Simulation summary

r2SCAN predicts that a (001)-oriented surface of monoclinic RhPt2Zn (#10) has an E_surf of 1.51 J/m^2. r2SCAN predicts that a (010)-oriented surface of orthorhombic Ba2MgGe2 (#63) has an E_surf of 0.27 J/m^2. r2SCAN predicts that a (10-10)-oriented surface of hexagonal Zr5Ir3B (#193) has an E_surf of 2.08 J/m^2. r2SCAN+rVV10 predicts that a (110)-oriented surface of cubic Ba2PdBi (#225) has an E_surf of 0.41 J/m^2. As measured, Co (Fm-3m) has a mean surface energy of 2.282 J/m² (high temperature, near melting point). PBE gives a (111)-oriented surface of β-Co (no spin) an E_surf of 2.51 J/m^2. r2SCAN+rVV10 gives a (01-15)-oriented surface of rhombohedral Ba2PbB6O12 (#148) an E_surf of 0.39 J/m^2. r2SCAN predicts that a (213)-oriented surface of tetragonal YNi2B2C (#139) (no spin) has an E_surf of 2.05 J/m^2. PBE predicts that a (041)-oriented surface of orthorhombic Ca2AuN (#63) has an E_surf of 0.74 J/m^2. r2SCAN gives a (101)-oriented surface of orthorhombic CaAc2PtGe2 (#62) an E_surf of 0.59 J/m^2. r2SCAN+rVV10 predicts that a (011)-oriented surface of orthorhombic TlCaI3 (#63) has an E_surf of 0.24 J/m^2. r2SCAN gives the (130) surface of CrB-type VB (Cmcm) an E_surf of 4.06 J/m^2. r2SCAN predicts that a (100)-oriented surface of tetragonal SrNiN (#131) (no spin) has an E_surf of 1.33 J/m^2. r2SCAN predicts that a (112)-oriented surface of tetragonal LaAlSi (#109) has an E_surf of 1.04 J/m^2. r2SCAN+rVV10 predicts that a (001)-oriented surface of tetragonal Mo5SiB2 (#140) has an E_surf of 3.18 J/m^2. r2SCAN predicts that the (0001) surface of TiAlB4 (P6/mmm) has an E_surf of 1.41 J/m^2. r2SCAN+rVV10 gives a (310)-oriented surface of tetragonal RhSbO4 (#109) (remark: may be polar) an E_surf of 1.88 J/m^2.